LDA predicts that rhombohedral AlGaPAs (space group R3m) (remark: doubtful: the cell and its end members may not have kept one structure) has a mixing energy relative to Al₂PAs and Ga₂PAs in the R3m structure of 9.207 meV atom⁻¹.